First-principles data

Q: What does r2SCAN+rVV10 give for the band of the Mo-O stretch of O bonded to Mo and Si (mixed with the Si-O stretch of O bonded to Mo and Si; one mode per cell) at the reacting site before the step O-MoCl4* + H2O + H2O → O-MoCl3(OH)* + HCl + H2O (earlier: MoCl5 binds at O-H and loses Cl as HCl) on low-cristobalite SiO₂(101) (single-silanol coverage: 4.9 nm⁻²) (simulation cell of 1.6 nm²) (remark: not checked against measurements)?
A: The infrared intensity per cell for polarization perpendicular to the surface is 370 km/mol.

Task: estimate the DFT (PBEsol) result for the band of the bend of CH bonded to three Si (2 modes per cell) at the reacting site after the step PH3(g) → PH2* + H* (at the two atoms of one dimer (bare Si and bare C)) on clean 2×1-reconstructed Si(001) surface (simulation cell of 2.4 nm²) (remark: not checked against measurements; the product may have lower forms).
Answer: infrared intensity per cell for polarization perpendicular to the surface 1.8 km/mol